Computed values

Task: estimate the HSE06 + transition-state theory with a kT/h prefactor result for near-interface Si dangling bond (back bonds: 2 Si, 1 O) in SiO$_2$ on Si(001) (1.2 Å into the Si from interface 1, total charge +1, reaction: Si-H + H in a bond of the channel → bare Si + H2) (remark: one path at one site in one model; this method missed its lab check).
Answer: log10 of the zero-point-corrected reverse rate per second (at 125 °C) 3.2 and log10 of the zero-point-corrected reverse rate per second (at 400 °C) 7.4